Computed values

At the r²SCAN on r²SCAN+rVV10 geometries level, an O atom (bonded to H and C; donating an H bond to F) of intact adsorbed acetic acid on F/a-HfO2 at 6.7 F atoms nm⁻² (coverage = 0.84/nm2) (remark: one small patch, and a learned potential made the glass; the surface is metastable, as it has a lower form; at best metastable, as a reacted form is lower; a bond of the surface opens) shows a Bader charge of O (ground state) of -1.23 e, a Bader charge of O (with the core hole, counting its charge) of -0.72 e and an adsorbate's gain of Bader electrons with the core hole (which overstates the charge transfer) of 0.14.
According to r2SCAN, a complex of Cl substituting for O and C substituting for O in m-ZrO2 (charge state +3, at the O site coordinated by 3 Zr at 2.05–2.16 Å) has a Bader charge of O (one atom 2.9 Å from the defect's centre, the higher in value of 2 sorts there) of -1.23 e, a Bader charge of Zr (one atom 3.4 Å from the defect's centre) of 2.64 e, a Bader charge of Zr (one atom 3.8 Å from the defect's centre) of 2.62 e, a Bader charge of O (one atom 3.9 Å from the defect's centre) of -1.34 e, a Bader charge of O (one atom 4.0 Å from the defect's centre) of -1.35 e and a Bader charge of O (one atom 4.1 Å from the defect's centre) of -1.29 e.
At the r2SCAN level, a complex of interstitial H and interstitial H in rhombohedral perovskite LaAlO3 (net charge +2 e) shows a Bader charge of O (mean over 2 atoms 1.6 Å from the defect's centre) of -1.54 e, a Bader charge of O (mean over 2 atoms 2.1 Å from the defect's centre) of -1.49 e, a Bader charge of La (mean over 2 atoms 2.2 Å from the defect's centre) of 2.12 e, a Bader charge of Al (mean over 2 atoms 2.7 Å from the defect's centre) of 2.52 e, a Bader charge of Al (mean over 2 atoms 2.8 Å from the defect's centre) of 2.51 e and a Bader charge of O (mean over 2 atoms 3.2 Å from the defect's centre) of -1.56 e.
According to r2SCAN, Hg substituting for Ti in antiferrodistortive SrTiO3 (charge -2, atom: O with 1 Ti at 1.80 Å, 1 Hg at 2.23 Å and 3 Sr at 2.49 to 2.91 Å, 2.2 Å from the defect) has a Bader charge of O (ground state) of -1.22 e and a change in the Bader charge of O (from the perfect crystal) of 0.09 e.
According to r2SCAN, a complex of Y substituting for Zr and Sr substituting for Hf in HfZrO4 in Pc (polar orthorhombic phase, alternating Hf/Zr (001) layers, charge state -1) has a Bader charge of O (one atom 1.6 Å from the defect's centre) of -0.75 e, a Bader charge of O (one atom 2.0 Å from the defect's centre) of -1.33 e, a Bader charge of O (one atom 2.2 Å from the defect's centre) of -1.34 e, a Bader charge of O (one atom 2.7 Å from the defect's centre) of -1.35 e, a Bader charge of O (one atom 2.8 Å from the defect's centre, the lower in value of 2 sorts there) of -1.33 e and a Bader charge of O (one atom 2.8 Å from the defect's centre, the higher in value of 2 sorts there) of -0.75 e.
According to r²SCAN on r²SCAN+rVV10 geometries, a surface O atom (bonded to 2 Ga; 1.0 Å below the adsorbate-free surface's top heavy atom) beside the adsorbed product of the step O-H* + O-Ta(NMe2)4* → (O)2Ta(NMe2)3* + HNMe2 (earlier: Ta(NMe2)5 binds at O-H and loses NMe2 as HNMe2) on amorphous InGaZnO4 with 6.9 OH groups/nm² (coverage = 0.86/nm2) (remark: one small patch, and a learned potential made the glass; the surface is metastable, as it has a lower form; the product may have lower forms) has a Bader charge of O (ground state) of -1.23 e and a Bader charge of O (with the core hole, counting its charge) of -0.74 e.
At the r2SCAN level, an O atom (bonded to 4 Hf at 2.09 to 2.48 Å; 2.5 Å from the defect's centre; 4.2 Å into the monoclinic HfO2(010) from the electrode's outer plane) at an O vacancy (4.4 Å into the monoclinic HfO2(010) from the electrode's outer plane) in a stack of monoclinic HfO2(010) between TiN(001) electrodes (remark: one small model of the interface; the stack has a lower, rebuilt form) shows a Bader charge of O (ground state) of -1.40 e and a gain of electrons on the atom with a core hole (in the bands within about 1 eV of the Fermi level) of 0.00.
At the r²SCAN on r²SCAN+rVV10 geometries level, an O atom (in C11H20O2; bonded to H and C; donating an H bond to O) of reacted 2,2,6,6-tetramethyl-3,5-heptanedione (enol) (turned into C12H23O2 (with CH3 from the slab, on Si)) on amorphous SiO2 with 2.1 OSiMe3 and 2.1 OH per nm² (coverage 0.69 per nm²) (remark: one small patch, and a learned potential made the glass; the surface is metastable, as it has a lower form; other products may be lower) shows a Bader charge of O (ground state) of -1.21 e, a Bader charge of O (with the core hole, counting its charge) of -0.80 e and an adsorbate's gain of Bader electrons with the core hole (which overstates the charge transfer) of 0.13.
According to r²SCAN on r²SCAN+rVV10 geometries, an O atom (bonded to C and Ti) of intact adsorbed Ti(OiPr)4 on Ir(111) (clean surface) (coverage = 0.63/nm2) has a Bader charge of O (ground state) of -1.14 e.
According to r²SCAN on r²SCAN+rVV10 geometries, a surface O atom (bonded to 3 La, and to Si of the adsorbate; 0.1 Å below the adsorbate-free surface's top heavy atom) beside reacted SiH2I2 (split into H2ISi (on O) and I (on La)) on hydroxylated hexagonal La2O3(0001) (10.0 OH/nm²) (coverage = 0.83/nm2) (remark: one of several forms of this termination; the surface is metastable, as it has a lower form; other products may be lower) has a Bader charge of O (ground state) of -1.55 e.
At the r²SCAN on r²SCAN+rVV10 geometries level, a surface O atom (bonded to H and Ti, and to Hf of the adsorbate; 0.3 Å above the adsorbate-free surface's top heavy atom) beside intact adsorbed HfF4 on hydroxylated (001) surface of anatase TiO2 with 4.7 terminal OH groups per nm² (coverage = 0.78/nm2) (remark: the real surface's full reconstruction is left out) shows a Bader charge of O (ground state) of -1.25 e and a Bader charge of O (with the core hole, counting its charge) of -0.95 e.
At the r2SCAN level, an O atom (bonded to 4 Hf at 2.04 to 2.56 Å; 3.2 Å from the defect's centre; 4.5 Å into the amorphous HfO2 from the electrode's outer plane) at F on O's site (1.8 Å into the amorphous HfO2 from the electrode's outer plane) in a stack of a-HfO2 between two Ti3AlC(001) contacts (remark: one small model of the interface; the stack's own moments are left out) shows a Bader charge of O (ground state) of -1.34 e and a gain of electrons on the atom with a core hole (in the bands within about 1 eV of the Fermi level) of 0.00.
At the r²SCAN on r²SCAN+rVV10 geometries level, an O atom (in O4Ru; bonded to Ru, and to 2 Ge of the surface) of reacted RuO4 (inserted into a surface bond) on Ge(100)-(2×1) with two Cl atoms per dimer, one at each end (coverage = 0.78/nm2) (remark: other products may be lower) shows a Bader charge of O (ground state) of -1.18 e, a Bader charge of O (with the core hole, counting its charge) of -0.77 e and an adsorbate's gain of Bader electrons with the core hole (which overstates the charge transfer) of 0.55.
At the r2SCAN level, a complex of Ca substituting for Al and C substituting for Al in alpha-Al2O3 in R-3c (net charge -2 e) shows a Bader charge of O (one atom 0.9 Å from the defect's centre) of -1.44 e, a Bader charge of O (one atom 2.1 Å from the defect's centre) of -1.56 e, a Bader charge of O (one atom 2.3 Å from the defect's centre) of -1.45 e, a Bader charge of O (mean over 2 atoms 2.5 Å from the defect's centre) of -1.65 e, a Bader charge of O (one atom 2.8 Å from the defect's centre) of -1.62 e and a Bader charge of Al (one atom 2.8 Å from the defect's centre) of 2.50 e.
According to r²SCAN on r²SCAN+rVV10 geometries, an O atom (bonded to C; O-C 1.15 Å; one of 2 alike) of intact adsorbed dicobalt hexacarbonyl tert-butylacetylene on Rh(111) (clean surface) (coverage = 1.01/nm2) (remark: partly dissociated, with a bond stretched by over 18%; at best metastable, as a reacted form is lower) has a Bader charge of O (ground state) of -1.12 e and a range of the initial-state O 1s shifts over the like atoms (highest less lowest) of 0.30 eV.
At the r²SCAN on r²SCAN+rVV10 geometries level, an O atom (bonded to C, and to Ta of the surface) of intact adsorbed acetone on bare, distorted (100) surface of cubic TaN (coverage = 0.65/nm2) (remark: the thin slab distorts; the surface is metastable, as it has a lower form) shows a Bader charge of O (ground state) of -1.07 e, a Bader charge of O (with the core hole, counting its charge) of -0.69 e and an adsorbate's gain of Bader electrons with the core hole (which overstates the charge transfer) of 0.57.
At the r2SCAN level, a complex of Si substituting for Ga and Ca substituting for Ga in β-Ga2O3 in C2/m (charge 0, on the Ga site with 6 O at 1.94 to 2.07 Å and the Ga site with 4 O at 1.84 to 1.87 Å, atom: O with 1 Si at 1.61 Å, 1 Ga at 1.85 Å and 1 Ca at 2.23 Å, 1.6 Å from the defect) shows a Bader charge of O (ground state) of -1.51 e and a change in the Bader charge of O (from the perfect crystal) of -0.21 e.
According to r²SCAN on r²SCAN+rVV10 geometries, an O atom (bonded to C; one of 3 alike) of intact adsorbed Cr(CO)6 on bare Ru(0001) (coverage 0.99 per nm²) (remark: at best metastable, as a reacted form is lower; a charge-transfer final state, so the main line may lie higher) has a Bader charge of O (with the core hole, counting its charge) of -0.71 e and an adsorbate's gain of Bader electrons with the core hole (which overstates the charge transfer) of 0.86.
At the r2SCAN level, an additional O atom in a-Ti47N33O20 (individual cell, minimum-energy site, local environment: Ti at 1.88, 1.92, 2.02, 2.09 Å) (remark: a learned potential made the glass) shows a Bader charge of O of -1.27 e, a rough partial volume of O of 8.5 Å³ and a largest displacement of a host atom (one of N) of 0.39 Å.
At the r²SCAN on r²SCAN+rVV10 geometries level, an O atom (bonded to C; O-C 1.14 Å; one of 3 alike) of intact adsorbed dicobalt hexacarbonyl tert-butylacetylene on clean NiSi(010) (Pnma setting, b the shortest axis) (coverage = 0.44/nm2) (remark: the thin slab distorts; the surface is metastable, as it has a lower form; partly dissociated, with a bond stretched by over 18%; a bond of the surface opens; a charge-transfer final state, so the main line may lie higher) shows a Bader charge of O (with the core hole, counting its charge) of -0.71 e and an adsorbate's gain of Bader electrons with the core hole (which overstates the charge transfer) of 0.82.
At the r2SCAN level, an added O atom (bonded to 6 Ti at 2.22 to 2.25 Å; 3.5 Å into the electrode from the electrode's outer plane that the polarization points towards) at O on N's site (3.5 Å into the electrode from the electrode's outer plane that the polarization points towards) in a stack of orthorhombic Hf0.5Zr0.5O2 between TiN(111) electrodes with 5.6 more O per nm² (remark: one small model of the interface; the oxide has a head-to-head domain wall) shows a Bader charge of O (ground state) of -1.45 e.
At the r²SCAN on r²SCAN+rVV10 geometries level, a surface O atom (bonded to Zn, and to W of the adsorbate; 0.2 Å above the adsorbate-free surface's top heavy atom) beside reacted WF6 (split into F5W (on O and Zn) and F (on Zn)) on fluorinated wurtzite ZnO(10-10), with 11.9 F per nm² (coverage 0.75 per nm²) (remark: the surface is metastable, as it has a lower form; other products may be lower; less sure, as electrons probably drifted into a level that the hole pulls down) shows a Bader charge of O (with the core hole, counting its charge) of -0.60 e.
At the r²SCAN on r²SCAN+rVV10 geometries level, an O atom (in HO2; bonded to H and O, and to Ga of the surface; donating an H bond to N) of reacted H2O2 (split into HO2 (on Ga) and H (on N)) on bare GaN(10-10) (coverage 1.01 per nm²) (remark: other products may be lower) shows a Bader charge of O (ground state) of -0.75 e.
According to r²SCAN on r²SCAN+rVV10 geometries, an O atom (in C12H10Co2O6; bonded to C; one of 5 alike) of reacted dicobalt hexacarbonyl tert-butylacetylene (rearranged) on p(2×1)-O/Mo(110) (0.5 ML, threefold hollow) (coverage = 0.55/nm2) (remark: other products may be lower) has a Bader charge of O (ground state) of -1.14 e, a Bader charge of O (with the core hole, counting its charge) of -0.73 e, an adsorbate's gain of Bader electrons with the core hole (which overstates the charge transfer) of 0.78 and a range of the initial-state O 1s shifts over the like atoms (highest less lowest) of 0.61 eV.
According to r2SCAN, an O atom (bonded to 1 Al at 1.77 Å and 3 Mo at 2.08 to 2.22 Å; 3.2 Å from the defect's centre; 1.3 Å outside the electrode's outer plane) at C on O's site (0.9 Å outside the electrode's outer plane) in a stack of amorphous Al2O3 between Mo(110) electrodes with 6.2 more O per nm² (remark: one small model of the interface; the stack has a lower, rebuilt form; includes a wider rearrangement of the stack; atoms move off their sites) has a Bader charge of O (ground state) of -1.39 e.
According to r2SCAN, an additional O atom in a-W2C (individual cell, minimum-energy site, local environment: W at 2.02, 2.05, 2.09, 2.16 Å) (remark: a most stable site has a host atom moved to another place, and a lower one may have been missed; a learned potential made the glass) has a Bader charge of O of -1.25 e, a rough partial volume of O of 6.9 Å³ and a largest displacement of a host atom (one of C) of 2.49 Å.
According to r²SCAN on r²SCAN+rVV10 geometries, an O atom (in CO; bonded to C) of reacted Mo(CO)6 (split into C5MoO5 (on Ni) and CO (on Ni)) on Ni(111) (clean surface) (coverage = 1.20/nm2) (remark: other products may be lower) has a Bader charge of O (ground state) of -1.07 e, a Bader charge of O (with the core hole, counting its charge) of -0.71 e and an adsorbate's gain of Bader electrons with the core hole (which overstates the charge transfer) of 0.96.
According to r2SCAN, an O atom (bonded to 2 Hf at 2.12 to 2.26 Å and 2 Zr at 2.17 to 2.23 Å; 3.6 Å from the defect's centre; 4.1 Å into the orthorhombic Hf0.5Zr0.5O2 from the electrode's outer plane that the polarization points towards) at interstitial H (1.4 Å outside the electrode's outer plane that the polarization points towards) in a stack of W(001)/orthorhombic Hf0.5Zr0.5O2/W(001) stack (remark: one small model of the interface) has a Bader charge of O (ground state) of -1.38 e and a gain of electrons on the atom with a core hole (in the bands within about 1 eV of the Fermi level) of 0.00.
According to r2SCAN, O_S at the ISF on the (111) plane in ZnS in F-43m (net charge 0 e) has a Bader charge of O (on the site nearest the fault plane) of -1.27 e, a distance from O to its nearest atom (on the site nearest the fault plane) of 2.053 Å, a Bader charge of O (far from the fault) of -1.27 e, a distance from O to its nearest atom (far from the fault) of 2.052 Å and a relaxation volume (far from the fault) of -18.9 Å³.
According to r2SCAN, a complex of a Si antisite on the Hf site and La substituting for Hf in hafnon (HfSiO4) (charge -1, atom: O with 2 Si at 1.66 to 1.77 Å and 1 La at 2.50 Å, 1.8 Å from the defect) has a Bader charge of O (ground state) of -1.60 e and a change in the Bader charge of O (from the perfect crystal) of -0.12 e.
At the r2SCAN level, an O atom (bonded to 4 Hf at 2.12 to 2.21 Å; 2.6 Å from the defect's centre; 4.6 Å into the monoclinic HfO2(001) from the electrode's outer plane) at an O vacancy (2.0 Å into the monoclinic HfO2(001) from the electrode's outer plane) in a stack of TaN(001)/m-HfO2(001)/TaN(001) stack (remark: one small model of the interface; the stack has a lower, rebuilt form; atoms move off their sites) shows a Bader charge of O (ground state) of -1.39 e and a gain of electrons on the atom with a core hole (in the bands within about 1 eV of the Fermi level) of 0.00.
According to r²SCAN on r²SCAN+rVV10 geometries, a surface O atom (bonded to 3 Sn, and to Zn of the adsorbate; 2.1 Å below the adsorbate-free surface's top heavy atom) beside the adsorbed product of the step O-H* + O-ZnEt* → (O)2Zn* + C2H6 (earlier: ZnEt2 binds at O-H and loses Et as C2H6) on hydroxylated rutile SnO2(110), 4.7 OH_t and 4.7 OH_b per nm² (coverage = 0.78/nm2) (remark: the product may have lower forms) has a Bader charge of O (ground state) of -1.31 e and a Bader charge of O (with the core hole, counting its charge) of -0.82 e.